Simulation summary

Calculations on a surface Ru atom (bonded to 9 Ru, and to O and Ru of the adsorbate; level with the adsorbate-free surface's top heavy atom) beside intact adsorbed Ru(acac)3 on clean Ru(0001) (0.63 nm⁻² coverage) with r2SCAN ΔSCF on r2SCAN+rVV10 geometries (remark: its lab check passed, but had no case like this; partly dissociated, with a bond stretched by over 18%) yield a Ru 3d5/2 core-level binding energy relative to E_F (calibrated against one experimental peak) of 279.91 eV, a ΔBE(Ru 3d5/2) vs. the substrate peak of -0.09 eV, an initial-state contribution to the Ru 3d5/2 core-level shift relative to the substrate peak of -0.02 eV and a Ru 3d5/2 XPS shift due to final-state effects, measured from the substrate's own peak of -0.07 eV.